Task: estimate the r2SCAN meta-GGA result for HfZn3Al2Ga in C2/m.
Answer: mean nearest-neighbour (NN) distance of gallium for a coordination number of 10 2.797 Å and mean nearest-neighbour (NN) distance of aluminum for a coordination number of 10 2.796 Å